Computed values

compound	symmetry	system	method	remark	result
a-InGaZnO₄ cooled at a rate of 270 × 10¹² K/s	-	O atom (neighbours Zn at 1.86 Å (which has 3 O), Ga at 1.92 Å (4 O), Zn at 2.14 Å (5 O), In at 2.27 Å (5 O); 3.47 Å from the defect) at an O vacancy (charge +2; the missing O was bonded to 1 In and 2 Zn; nearest metals Zn at 2.6 Å, Zn at 2.7 Å, In at 3.1 Å, Zn at 3.5 Å and Ga at 3.6 Å)	HSE06 on r²SCAN geometries	such values missed their lab check; a learned potential made the glass; includes a lasting rearrangement of the glass	nuclear quadrupole coupling constant C_Q of ¹⁷O 3.19 MHz; EFG asymmetry parameter η 0.40
H₂ molecule at an interstitial site in amorphous InGaZnO with an In:Ga:Zn ratio of 2:1:1	-	-	DD-PBE0	a learned potential made the glass; not checked against measurements	spread (1σ) over sites adjacent to voids in the lowest elementary-step barrier for H₂ cleavage into one cation-bound H and a hydroxyl at charge 0 0.18 eV; σ of the lowest single-hop migration energy E_m of H₂ over void-adjacent sites (q = 0) 0.32 eV
O_i defect in amorphous In-Ga-Zn oxide, cation ratio In:Ga:Zn = 5:1:6	-	at a site where it rests at charge 0 as a peroxide ion, with O bonded to In at 2.20 Å, In at 2.28 Å, In at 2.55 Å, and O bonded to In at 2.23 Å, In at 2.28 Å, Zn at 2.40 Å, Fermi level at the conduction band minimum, against ½O2	r²SCAN	a learned potential made the glass; not checked against measurements, and a related check on crystals missed; a single hole may be bound too weakly; one site in one model	energy required to form the defect in charge state -1 0.55 eV
CoAl	Pm-3m, #221	one O atom captured by the Co monovacancy, O coordination: 1 Co + 4 Al	r²SCAN+rVV10 on rescaled r²SCAN geometries	not checked against measurements; run without spin, though r2SCAN would give the crystal moments	E_b of interstitial O to the vacancy (no ZPE, E_b > 0 for attraction) 2.17 eV; E_b(O–vacancy) for interstitial O (positive = bound, incl. r²SCAN ZPE) 2.17 eV
monoclinic HfO2	P21/c	vacancy of Hf, charge +1, spin 1/2, about C1 symmetry, nucleus: O with 3 Hf at 2.10 to 2.22 Å and 1 O at 2.19 Å, with the most spin	r²SCAN on HSE06 geometries	a lower, rearranged state exists; the state is in doubt; in a test radical the isotropic part was over 25% off the all-electron value	isotropic part of the ¹⁷O hyperfine tensor -75.2 MHz; b(¹⁷O) in A∥ = a + 2b -98.6 MHz
hydroxylated m-ZrO₂(-111) with 4.5 bridging OH/nm²	-	reaction O-H* + MoOF4 → O-MoOF3* + HF, slab cell with a surface area of 1.33 nm²	optB88-vdW//r²SCAN+rVV10	r2SCAN+rVV10 missed its lab check on barriers; a lower path may exist	E_TS relative to the separated reactants -1.94 eV
Nb(110) with one Nb atom 2.2 Å below the surface replaced by Ag	-	-	r²SCAN+rVV10 on rescaled rev-vdW-DF2 geometries	the same calculation in rev-vdW-DF2 missed its lab check on pure metals	substitution energy of Ag for Nb relative to bulk Ag and bulk Nb 1.05 eV; energy of segregation from the corresponding site 4.6 Å deep to this site (negative if favorable) 0.55 eV
B2 LiAg	-	-	r²SCAN	not checked against measurements	ρλ at constant λ 9.72 ×10⁻¹⁶ Ω m²
gas-phase reaction CH2CHI → C2H2 + HI	-	-	ωB97M(2)//PBE0-D3(BJ)	the same calculation in ωB97M-V missed its lab check on main-group barriers	activation enthalpy of an individual reaction step at 298 K 279.1 kJ mol⁻¹
InF3(01-12)	-	reaction In(Me2amd)3* → In vacancy + In(Me2amd)3(g) (Me2amd = N,N'-dimethylacetamidinate) at a top In atom (originally bonded to 6 F), 1.17 nm² cell	ωB97M-V//r²SCAN+rVV10	not checked against measurements; a state may be metastable; crowded by its periodic images	energy change on desorption of the etch product 3.91 eV
gas-phase reaction ZnMeEt → ZnHMe + C2H4	-	-	PBE0-D3(BJ)	-	imaginary frequency of the transition state (absolute value) 770 1/cm; breaking C-H bond length in the transition state 1.672 Å; breaking Zn-C bond length in the transition state 2.102 Å; transition-state Zn-H bond length (bond being formed) 1.663 Å
Pt₃Ga₇	Im-3m, #229	structure optimized with r2SCAN	GGA-PBEsol	-	v_F (Fermi-surface average) 8.43 ×10⁵ m/s
ring-to-chain isomerization of adsorbed C6 on Ir(111)	-	chain-C6: a chain of bare carbon atoms, ring-C6: a ring of bare carbon atoms	harmonic transition-state theory on r²SCAN+rVV10//rev-vdW-DF2	the same calculation in rev-vdW-DF2 missed its lab check on barriers	log10(k_f/s⁻¹) at 200 °C -1.2; log10(k_f/s⁻¹) at 300 °C 1.5; log10(k_f/s⁻¹) at 400 °C 3.4; log10 k_r (s⁻¹) for the reverse reaction at 300 °C 1.6
gas-phase dissociation Si(NH2)(OMe)2 → Si(OMe)2 + NH2	-	-	CCSD(T)//ωB97X-D3(BJ)	not checked against measurements	energy required to break the bond at T = 0 K 2.42 eV
amorphous oxide with a metal composition of In:Ga:Zn = 2:3:1	-	O atom (bonded to 2 In and 1 Ga; 3.62 Å from the defect) at an O vacancy (charge +2; the missing O was bonded to 1 In, 1 Ga and 1 Zn; nearest metals In at 2.8 Å, Zn at 2.9 Å, Ga at 3.1 Å, In at 3.3 Å and Ga at 3.5 Å)	r²SCAN	not checked against measurements; a learned potential made the glass; includes a lasting rearrangement of the glass; without the cell's charged background, about 0.2 eV higher per unit of positive charge; with the core hole its sign may differ	initial-state oxygen 1s core-electron binding energy minus its mean value in the film without defects 0.24 eV; initial-state O 1s core-level shift (CLS) from the same atom's binding energy in the pristine structure 0.39 eV
4H-SiC(0001) with each outermost Si capped by one OH	-	surface C atom (bonded to O and 3 Si; 2.2 Å below the adsorbate-free surface's top heavy atom) beside reacted F2 (split into F (on Si) and HF (with H from the slab, with no bond to the surface)), at a coverage of 1.02/nm²	r²SCAN ΔSCF on r²SCAN+rVV10 geometries	an idealized termination; other products may be lower	C 1s binding energy (referenced to the vacuum level of the adsorbate-free surface, calibrated to one measured line) 289.05 eV; C 1s chemical shift referenced to the substrate's own C 1s line 1.40 eV; initial-state part of BE(C 1s) − BE(substrate C 1s) 1.06 eV; ΔBE_final(C 1s) vs. substrate peak 0.34 eV
amorphous SiO2 of ordinary density, built by bond switching	-	one Ne atom, at one cell's lowest site, centred 3.11 Å from the nearest atom of the undisturbed glass, closest contact Ne to O 3.11 Å, at rest	r²SCAN+rVV10	the glass is a bond-switching model	net charge on the Ne atom by Bader partitioning -0.01 e; maximum displacement d_max of any glass atom 0.01 Å; glass strain energy 0.00 eV
p(2×2) asymmetric-dimer reconstruction of clean Si(100)	-	Zr atom (in Cl2Zr; bonded to 2 Cl, and to 3 Si of the surface) of reacted ZrCl4 (split into Cl2Zr (on Si) and 2 × Cl (on Si)), at a coverage of 0.85/nm²	r²SCAN on r²SCAN+rVV10 geometries	other products may be lower; less sure, as electrons probably drifted into a level that the hole pulls down	final-state partial charge on Zr from Bader analysis, including the charge of the core hole 1.54 e; adsorbate Bader electron gain in the core-hole state (overstates charge transfer) 0.95
TiC	Fm-3m, #225	point defect Co_{Ti}	r²SCAN	-	QTAIM atomic charge q(Co) 0.84 e; Co magnetic moment 0.0 Bohr magnetons; V_rel -3.8 Å^3; closest Co-C contact 2.13 Å
AlH₂(Me-amd) on Rh(111)	-	Me-amd: N,N'-dimethylacetamidinate	rev-vdW-DF2	a bond is so stretched that an adsorbate may be little more than its pieces; some starts fell apart, so it may be short-lived	adsorption zero-point energy difference, adsorbed minus free state -0.01 eV; adsorbate net charge from Bader charge analysis 1.00 e; change in work function due to adsorption of one adsorbate per 1.01 nm² -1.73 eV; maximum harmonic vibrational wavenumber of the adsorbate 3058 1/cm
wurtzite GaN with Mg on 8.33% of the cation sites and Ti on 8.33% of the cation sites	-	(0001) film at -2% biaxial strain, one quasi-random Ga40Mg4Ti4N48 cell, single domain	GGA-PBEsol	the same calculation in r2SCAN+rVV10 missed its lab check	clamped-film piezoelectric coefficient d33,f along the film normal 1.78 pm/V
gas-phase reaction HfF(OH)3 → Hf(OH)3 + F	-	-	PBE0-D3(BJ)	not checked against measurements	bond dissociation energy at 298 K (as an enthalpy) 646.9 kJ mol⁻¹; reaction entropy ΔS_r (298 K, 1 bar) 128 J/(mol K)
YAl₃N₄	Cm, #8	point defect P_{N}, ordered compound, not a random alloy, Wyckoff site 2a, 4 × Al at d_avg = 2.02 Å	HSE06	this charge state isn't settled	nearest-neighbor P-N distance (charge state +3) 1.66 Å; displacement of P from the lattice site in charge state +3 0.27 Å; nearest-neighbor P-N distance (charge state +2) 1.74 Å; displacement of P from the lattice site in charge state +2 0.18 Å; nearest-neighbor P-Al distance (charge state 0) 2.33 Å; displacement of P from the lattice site in charge state 0 0.09 Å
polar orthorhombic (Pca21) ZrO2 with Nb on 3.12% of the cation sites and N on 1.56% of the anion sites	-	stress-free, one quasi-random Zr31NbO63N cell, single domain, axis 1 the long one and 3 along the polarization as counted from fluorite	LDA	not checked against measurements	stiffness coefficient C11 402 GPa; stiffness coefficient C22 394 GPa; stiffness coefficient C33 378 GPa; stiffness coefficient C23 134 GPa; stiffness coefficient C13 128 GPa; stiffness coefficient C12 164 GPa